At the harmonic transition-state theory on optB88-vdW//rev-vdW-DF2 level, the reaction CCHC* → CHC* + C* on Si/Ti-terminated C54-TiSi2(131) (axes a < b < c) (remark: the same calculation in rev-vdW-DF2 missed its lab check on barriers; the surface itself rearranges; the barrier may be too low, as DFT didn't follow the whole path) shows a log10 of the backward rate constant in s⁻¹ (300 °C, per site at unit coverages) of 4.8.

According to harmonic transition-state theory on optB88-vdW//rev-vdW-DF2, the reaction BH2OC(CH3)(CHC(CH3)(O))* → acac* + BH2* on Ir(211) (acac: acetylacetonate) (remark: the same calculation in rev-vdW-DF2 missed its lab check on barriers; the barrier may be far too high, as the path may not begin at the reactant's lowest pose; the saddle is mainly another motion than the bond's breaking; further bonds break past the saddle) has a log10 of the backward rate constant in s⁻¹ (300 °C, per site at unit coverages) of 4.4 and a log10 of the reaction probability per collision from the gas (300 °C) of 0.0.

According to harmonic transition-state theory on r2SCAN+rVV10//rev-vdW-DF2, the Ti(NH2)(HI)I3* fragmentation step giving Ti(NH2)I3* + HI* on a TiN(100) slab with an N/Ti mixed termination (remark: the same calculation in rev-vdW-DF2 missed its lab check on barriers; the path may rise further; only an estimate, as no saddle converged) has a log10 of the backward rate constant in s⁻¹ (300 °C, per site at unit coverages) of 1.5.

At the harmonic transition-state theory on rev-vdW-DF2 level, the reaction Mo(HF)NF* → MoNF* + HF* on Mo/N-terminated β-Mo2N(001) (remark: this method missed its lab check on barriers; a lower minimum than the products' lies just after the saddle; no saddle, as the path falls straight to the products) shows a log10 of the backward rate constant in s⁻¹ (300 °C, per site at unit coverages) of 9.1.

According to harmonic transition-state theory on r2SCAN+rVV10//rev-vdW-DF2, AlH2I(ads) → AlH2(ads) + I(ads) on Al-terminated γ-TiAl(110) (remark: the same calculation in rev-vdW-DF2 missed its lab check on barriers; the slab's lower magnetic state isn't used) has a log10 of the backward rate constant in s⁻¹ (300 °C, per site at unit coverages) of 11.8 and a log10 of the reaction probability per collision from the gas (300 °C) of 0.0.

According to harmonic transition-state theory on RPBE//rev-vdW-DF2, CCCC* → CCC* + C* on Si-terminated NiSi2(111) (remark: a much lower path may exist) has a log10 of the backward rate constant in s⁻¹ (300 °C, per site at unit coverages) of 3.0.

According to harmonic transition-state theory on RPBE//rev-vdW-DF2, Cl–H bond scission in adsorbed HCl to give adatoms on oxygen-precovered Mo(110) (10.7 O atoms/nm²) (1.12 nm² cell) (remark: the layer rearranges into a lower form than its reference; the layer has a lower arrangement that the search missed; the saddle is mainly another motion than the bond's breaking) has a log10 of the backward rate constant in s⁻¹ (300 °C, per site at unit coverages) of -1.7.

According to harmonic transition-state theory on r2SCAN+rVV10//rev-vdW-DF2, the reaction Al(CH3)2(Cp)* → Al(CH3)2* + (Cp)* on Al/Ni-terminated NiAl(110) (remark: the same calculation in rev-vdW-DF2 missed its lab check on barriers; no saddle was found on the path) has a log10 of the backward rate constant in s⁻¹ (300 °C, per site at unit coverages) of 10.1 and a log10 of the reaction probability per collision from the gas (300 °C) of 0.0.

According to harmonic transition-state theory on rev-vdW-DF2, SiI2* → SiI* + I* on Si-terminated TiSi(210) (b < c < a) (remark: this method missed its lab check on barriers) has a log10 of the backward rate constant in s⁻¹ (300 °C, per site at unit coverages) of 12.4 and a log10 of the reaction probability per collision from the gas (300 °C) of 0.0.

At the harmonic transition-state theory on r2SCAN+rVV10//rev-vdW-DF2 level, the reaction CH3C* → CH3* + C* on Si-terminated HfSi(210) (axes b < c < a) (remark: the same calculation in rev-vdW-DF2 missed its lab check on barriers; the surface itself rearranges) shows a log10 of the backward rate constant in s⁻¹ (300 °C, per site at unit coverages) of 6.2.

According to harmonic transition-state theory on r2SCAN+rVV10//rev-vdW-DF2, the fragmentation of adsorbed Ta(CH3)3Cl2 into Ta(CH3)2Cl2 and CH3 adspecies on Si-terminated TaSi2(10-12) (remark: the same calculation in rev-vdW-DF2 missed its lab check on barriers; the surface itself rearranges) has a log10 of the backward rate constant in s⁻¹ (300 °C, per site at unit coverages) of -0.9.

According to harmonic transition-state theory on r2SCAN+rVV10//rev-vdW-DF2, Rh(cyclo[C(CH2)CHCHCHCH])(chd)* → Rh(chd)* + cyclo[C(CH2)CHCHCHCH]* on Rh(211) (chd: 1,3-cyclohexadiene) (remark: the same calculation in rev-vdW-DF2 missed its lab check on barriers; no saddle, as the path falls straight to the products; the slab's lower magnetic state isn't used) has a log10 of the backward rate constant in s⁻¹ (300 °C, per site at unit coverages) of 4.6.

At the harmonic transition-state theory on optB88-vdW//rev-vdW-DF2 level, the elementary step *SiCl3N(C(CH3)(NCH3))(CH3) → *SiCl2N(C(CH3)(NCH3))(CH3) + *Cl over CoSi2(111) (Si-terminated) (remark: the same calculation in rev-vdW-DF2 missed its lab check on barriers; the saddle is mainly another motion than the bond's breaking) shows a log10 of the backward rate constant in s⁻¹ (300 °C, per site at unit coverages) of -7.0 and a log10 of the reaction probability per collision from the gas (300 °C) of -8.0.

According to harmonic transition-state theory on optB88-vdW//rev-vdW-DF2, the surface reaction SiF(ads) + H(ads) → HF(ads) + Si(ads) on Ni-terminated δ-Ni2Si(100) (lattice parameters b < a < c) (remark: the same calculation in rev-vdW-DF2 missed its lab check on barriers; the surface itself rearranges) has a log10 of the backward rate constant in s⁻¹ (300 °C, per site at unit coverages) of 8.3.

According to harmonic transition-state theory on RPBE//rev-vdW-DF2, H2* → 2 H* on EtCp-precovered Ru(0001) (1.3 EtCp/nm²) (1.59 nm² cell) has a log10 of the backward rate constant in s⁻¹ (300 °C, per site at unit coverages) of 10.9 and a log10 of the reaction probability per collision from the gas (300 °C, if the layer doesn't block it) of -0.5.

At the harmonic transition-state theory on rev-vdW-DF2 level, the reaction H2O2* → OOH* + H* on W(110) (remark: this method missed its lab check on barriers; probably too high; only an estimate, as no saddle converged; a reactant or product has no intact minimum) shows a log10 of the backward rate constant in s⁻¹ (300 °C, per site at unit coverages) of 11.1.

According to harmonic transition-state theory on RPBE//rev-vdW-DF2, the reaction SiCl3I* → SiCl2I* + Cl* on Co/Si-terminated CoSi(100) (remark: DFT didn't follow the whole path) has a log10 of the backward rate constant in s⁻¹ (300 °C, per site at unit coverages) of -1.5 and a log10 of the reaction probability per collision from the gas (300 °C) of -8.1.

At the harmonic transition-state theory on optB88-vdW//rev-vdW-DF2 level, the fragmentation of the cyclic adsorbate CH(SiCl3)CHCHCHCH into Cp and SiCl3 adspecies on the silicon-terminated (112) facet of tetragonal MoSi2 (remark: the same calculation in rev-vdW-DF2 missed its lab check on barriers; the surface itself rearranges; the saddle is mainly another motion than the bond's breaking) shows a log10 of the backward rate constant in s⁻¹ (300 °C, per site at unit coverages) of -1.8.

At the harmonic transition-state theory on rev-vdW-DF2 level, I elimination from adsorbed cyclo[CH(SiI3)CHCHCHCH] to adsorbed cyclo[CH(SiI2)CHCHCHCH] plus adsorbed I on the Si-terminated NbSi2(10-12) surface (remark: this method missed its lab check on barriers; a bond is so stretched that an adsorbate may be little more than its pieces; the surface itself rearranges; the barrier may be too low, as DFT didn't follow the whole path) shows a log10 of the backward rate constant in s⁻¹ (300 °C, per site at unit coverages) of -7.6.

At the harmonic transition-state theory on r2SCAN+rVV10//rev-vdW-DF2 level, H elimination from adsorbed cyclo[CH2CH2CH2CH2CHCH] to adsorbed cyclo[CH2CH2CH2CHCHCH] plus adsorbed H on the Al-terminated Al3Ti(110) surface (remark: the same calculation in rev-vdW-DF2 missed its lab check on barriers; a lower minimum than the products' lies just after the saddle) shows a log10 of the backward rate constant in s⁻¹ (300 °C, per site at unit coverages) of 4.9.

At the harmonic transition-state theory on RPBE//rev-vdW-DF2 level, the surface reaction SiH3CH2CHCH2* → SiH2CH2CHCH2* + H* on the Si-terminated IrSi(011) surface (axes b < a < c) (remark: it probably has a faster way to split) shows a log10 of the backward rate constant in s⁻¹ (300 °C, per site at unit coverages) of -1.5 and a log10 of the reaction probability per collision from the gas (300 °C) of -9.5.

At the harmonic transition-state theory on optB88-vdW//rev-vdW-DF2 level, the reaction hfac* + N2H4* → Hhfac* + NH2NH* on Cu(111) (Hhfac: hexafluoroacetylacetone (enol), hfac: hexafluoroacetylacetonate) (remark: the same calculation in rev-vdW-DF2 missed its lab check on barriers) shows a log10 of the backward rate constant in s⁻¹ (300 °C, per site at unit coverages) of 11.9.

According to harmonic transition-state theory on RPBE//rev-vdW-DF2, the O-transfer step from adsorbed N2O to the Ni(111) surface, N2O* → N2* + O* has a log10 of the backward rate constant in s⁻¹ (300 °C, per site at unit coverages) of -14.7 and a log10 of the reaction probability per collision from the gas (300 °C) of -8.7.

According to harmonic transition-state theory on optB88-vdW//rev-vdW-DF2, the reaction CH3C(N)NC* → CH3CN* + CN* on Al/Co-terminated CoAl(110) (remark: the same calculation in rev-vdW-DF2 missed its lab check on barriers) has a log10 of the backward rate constant in s⁻¹ (300 °C, per site at unit coverages) of 2.2.